Computed values

MoVGaC (molybdenum vanadium gallium carbide) (P-3m1) by PET-OMat-S (machine-learned potential) => volume 12.7 A^3/atom
Nb2WSi3C6 (P3m1), +4.5% shear strain between [11-20] and [0001] by r2SCAN meta-GGA => mean nearest-neighbour (NN) spacing 1.944 Å, distance from carbon to the closest atom in its first coordination shell 1.892 Å, maximum distance from C to its first-shell neighbors 2.163 Å
ordered Ti₀.₇₅Hf₀.₂₅C (Cmmm), (001) biaxial strain, ε_∥ = -3%, ε_⊥ = 0 by HSE06 hybrid DFT => calculated band gap 0.00 eV
intermetallic EuMgAl₃ (I-4m2) by HISS => C13 27.51 GPa, C33 120.4 GPa, C44 51.75 GPa, largest local spin magnetic moment μ_spin 7.020 Bohr magnetons, Poisson's ratio (Voigt–Reuss–Hill average) 0.176, polycrystalline longitudinal sound velocity 5.430 km/s
TiPtGe (titanium platinum germanide) (P4/nmm), (001) biaxial strain, ε_∥ = +2.25%, ε_⊥ = 0 by HSE06 hybrid DFT => calculated band gap 0.00 eV
intermetallic MoCo₇ (P-6m2) by EAM (force field) => C11 168.4 GPa, C12 219.7 GPa, C13 106.8 GPa, C33 324.8 GPa, C44 49.76 GPa
HfWO₄ (hafnium tungsten oxide) (P4/nmm) by r2SCAN meta-GGA => cell length a 3.548 Å, c-axis length 9.793 Å, calculated density 11.48 g/cm^3, mean nearest-neighbour (NN) spacing 2.148 Å, distance from oxygen to the closest atom in its first coordination shell 2.135 Å, maximum distance from O to its first-shell neighbors 2.520 Å
intermetallic Mn₃FeAl₄ (P4/mmm), -4.5% [001] uniaxial strain, lateral dimensions fixed by PET-OMat-S (machine-learned potential) (remark: doubtful: it relaxed to a cell whose proportions differ from the given one's by over 8%) => strain energy 10.49 meV atom⁻¹, stress along the uniaxial loading direction (positive for tension) -5.228 GPa
ZnCoS2 (P-4m2) by rVV10 => average electron effective mass 2.28 m0
RbInAs (C2/m) by TM => volume 32.3 A^3/atom
CdLi₂SiTe₄ (I-42m) by r2SCAN meta-GGA => volume 30.6 A^3/atom
ordered V₃W₀.₅Mo₀.₅ (P4/mmm) by SevenNet-l3i5 (machine-learned potential) => bulk modulus 215 GPa